Calculated properties

PBE+D3(BJ) run on BiSbS3 (R3m), sheet, 3 layers (remark: doubtful) finished: ionization potential = 5.84 eV